Computed values

Compound, Space group, System, Method, Remark, min. optical phonon freq. at Γ (imag. as negative) [cm^-1]
Co3GaMn5Nb3, "P3m1, #156", -, DFT (PBEsol), -, 103.6
AgAl5CuRh, "P3m1, #156", -, MACE-MPA-0 (machine-learned potential), -, 56.97
Cu2NiSn, "P4/mmm, #123", -, optB88-vdW, -, 118.7
Al2CoCu4, "R-3m, #166", -, SevenNet-0 (machine-learned potential), -, 56.04
Sc2Se3, "R-3, #148", -, SevenNet-l3i5 (machine-learned potential), -, 86.81
Pb3Se3SnTe, "Amm2, #38", -, PET-MAD-S 1.6 (machine-learned potential), -, -60.20
CuNi2PtRu4, "P4mm, #99", -, MACE-MPA-0 (machine-learned potential), -, 67.18
GdYP2, R-3m, -, PET-OMat-S (machine-learned potential), -, 112.5
Cr2Fe2Ni3Pt, "I4mm, #107", -, DFT (r2SCAN), doubtful: it relaxed to a cell whose proportions differ from the given one's by over 8%, 116.7
Zr4HfVN6, C2/m, -, DFT (PBEsol), -, 115.0
Cd4S2SeTe, P3m1, -1% uniaxial strain along [0001], DFT (r2SCAN), -, 24.44
La4OPTe2, "P2/m, #10", -, DFT (PBEsol), -, 64.10